First-principles data

compound, space group, case, theory, remark, ΔE_f [eV]
ordered In0.2Ga0.8As, Cm, "neutral vacancy on the As sublattice (V_As) (site 3 of 5), 30-site supercell, all Δμ = 0 relative to the elemental phases", PBEsol+D3, doubtful: it includes the strain energy of another functional's geometry, 3.08
Sn4AgRu, Fmmm, "neutral interstitial Ru (Ru_i), 24-site supercell, all Δμ = 0 relative to the elemental phases", GGA-PBEsol, -, 0.69
Ga2Ti2O7, P21/c, "neutral Ga-on-Ti antisite, 44-atom cell, from the pure elements", r2SCAN meta-GGA, doubtful: it includes the strain energy of another functional's geometry, 5.99
ordered ZnS0.125Se0.875, R3m, "neutral interstitial Zn (Zn_i), 48-site supercell, all Δμ = 0 relative to the elemental phases", GGA-PBEsol, -, 2.72
Nb5TaAs2P4, P1, "neutral P on the Ta site (P_Ta), 48-site supercell, all Δμ = 0 relative to the elemental phases", SevenNet-0+D3(BJ) (machine-learned potential), -, 2.72
Li2LaBiSe4, P2/m, "neutral Li vacancy (site 2 of 2), 32-atom cell, from the pure elements", GGA-PBEsol, -, 3.13
ZnO, R3m, "neutral H at an interstitial site (H_i), supercell of 32 atoms, under oxygen-rich conditions", HSE06 hybrid DFT, doubtful: it includes the strain energy of another functional's geometry, 1.82
Ga6P4AsSb, Pm, "neutral Sb-on-Ga antisite (site 1 of 6), 24-atom cell, from the pure elements", PET-MAD-S 1.6+D3(BJ) (machine-learned potential), -, 2.91
CaAuZnGa2, Imm2, "neutral Ca-on-Ga antisite (4-fold site), 25-atom cell, from the pure elements", HSE06 hybrid DFT, doubtful: it includes the strain energy of another functional's geometry, 1.07
ordered PdTeSe0.5S0.5, P2_1, "neutral vacancy on the S sublattice (V_S), 24-site supercell, all Δμ = 0 relative to the elemental phases", r2SCAN+rVV10, -, 2.17
SrI4, P-1, "neutral I vacancy (next to 2 I and 1 Sr), 30-atom cell, Sr-rich", GGA-PBEsol, -, -0.14
PbSr3Te4, Pmmm, "neutral interstitial Te (Te_i), 32-site supercell, all Δμ = 0 relative to the elemental phases", MACE-MPA-0 (machine-learned potential), -, 2.02